Computed values

With DFT (PBE), we obtain for CaMgAsBr (Pmm2, No. 25) a G<sub>VRH</sub> of 6.16 GPa, a VRH Young's modulus of 17.02 GPa, a Poisson's ratio (Hill) of 0.381, a v<sub>L</sub> (polycrystal) of 3.434 km/s and a polycrystalline shear wave velocity of 1.506 km/s.
With SevenNet-0 (machine-learned potential), we obtain for LaYCr2O6 (P4/mmm) (remark: not the ground state) a G<sub>VRH</sub> of 69.90 GPa, a VRH Young's modulus of 186.7 GPa, an elastic stiffness c11 of 322.2 GPa, an elastic stiffness c12 of 124.2 GPa, an elastic stiffness c13 of 119.4 GPa and an elastic stiffness c33 of 330.4 GPa.
Calculations on InGaAlP<sub>3</sub> (P3m1, No. 156) with DFT-LDA yield a G<sub>VRH</sub> of 44.72 GPa, a VRH Young's modulus of 113.5 GPa, an elastic stiffness c11 of 147.5 GPa, an elastic stiffness c12 of 50.80 GPa and an elastic stiffness c13 of 43.68 GPa.
Calculations on CdCl2 (R-3m) with optB88-vdW yield a G<sub>VRH</sub> of 10.91 GPa, a VRH Young's modulus of 28.46 GPa, an elastic stiffness c11 of 53.45 GPa, an elastic stiffness c12 of 21.28 GPa and an elastic stiffness c13 of 14.55 GPa.
With rigid-ion Morse (force field), we obtain for Ba<sub>2</sub>TiSnO<sub>6</sub> (P4/mmm, No. 123) a G<sub>VRH</sub> of 91.55 GPa, a VRH Young's modulus of 230.1 GPa, an elastic stiffness c11 of 246.7 GPa, an elastic stiffness c12 of 109.7 GPa, an elastic stiffness c13 of 113.5 GPa and an elastic stiffness c33 of 253.2 GPa.
With PET-OMat-S (machine-learned potential), we obtain for Pb<sub>3</sub>Ge<sub>5</sub> (P3m1, No. 156) (remark: doubtful: it relaxed to a cell whose proportions differ from the given one's by over 8%) a G<sub>VRH</sub> of 12.63 GPa, a VRH Young's modulus of 34.29 GPa, an elastic stiffness c11 of 51.91 GPa, an elastic stiffness c12 of 24.60 GPa, an elastic stiffness c13 of 38.35 GPa and an elastic stiffness c33 of 73.22 GPa.
With PET-OMAD-S (machine-learned potential), we obtain for TiHfCN (P4/mmm, No. 123) a G<sub>VRH</sub> of 173.1 GPa, a VRH Young's modulus of 420.6 GPa, an elastic stiffness c11 of 457.5 GPa, an elastic stiffness c12 of 161.3 GPa, an elastic stiffness c13 of 95.24 GPa and an elastic stiffness c33 of 599.1 GPa.
Calculations on TiWRu2 (P4/mmm) with MACE-MPA-0 (machine-learned potential) yield a G<sub>VRH</sub> of 122.4 GPa, a VRH Young's modulus of 320.4 GPa, an elastic stiffness c11 of 436.9 GPa, an elastic stiffness c12 of 145.7 GPa, an elastic stiffness c13 of 219.4 GPa and an elastic stiffness c33 of 496.3 GPa.
With DFT (PBEsol), we obtain for LiAsSe<sub>2</sub> (C2/m, No. 12) a G<sub>VRH</sub> of 19.22 GPa, a VRH Young's modulus of 47.73 GPa, a relative total energy (Cc phase taken as zero) of 13.03 meV per atom, a Poisson's ratio (Hill) of 0.242, a v<sub>L</sub> (polycrystal) of 3.416 km/s and a polycrystalline shear wave velocity of 1.994 km/s.
With PET-OMat-S (machine-learned potential), we obtain for Al<sub>2</sub>Au (Fm-3m, No. 225) (keeping the Al<sub>2</sub>Cu lattice) a G<sub>VRH</sub> of 12.58 GPa, a VRH Young's modulus of 36.88 GPa, an elastic stiffness c11 of 200.7 GPa, an elastic stiffness c12 of 172.2 GPa, an elastic stiffness c44 of 11.56 GPa and a Poisson's ratio (Hill) of 0.466.
With MACE-MPA-0 (machine-learned potential), we obtain for ordered Mg<sub>0.75</sub>Hg<sub>0.25</sub>O (Cm, No. 8) a G<sub>VRH</sub> of 32.69 GPa, a VRH Young's modulus of 87.88 GPa, a Poisson's ratio (Hill) of 0.344, a v<sub>L</sub> (polycrystal) of 5.154 km/s, a polycrystalline shear wave velocity of 2.512 km/s and a Debye temperature from elastic wave velocities of 352.7 K.
Experiment gives InP (F-43m) a shear modulus of 36.5 GPa (zincblende, isotropic polycrystal average), a Young's modulus of 93.8 GPa (zincblende, isotropic polycrystal average), a C11 of 102.2 GPa (zinc blende, 300 K), a C12 of 56.1 GPa (298 K) and a C44 of 44.2 GPa (zinc blende, 300 K). With DFT (PBE), we obtain for InP a G<sub>VRH</sub> of 31.75 GPa, a VRH Young's modulus of 80.81 GPa, an elastic stiffness c11 of 87.10 GPa, an elastic stiffness c12 of 45.33 GPa and an elastic stiffness c44 of 42.04 GPa.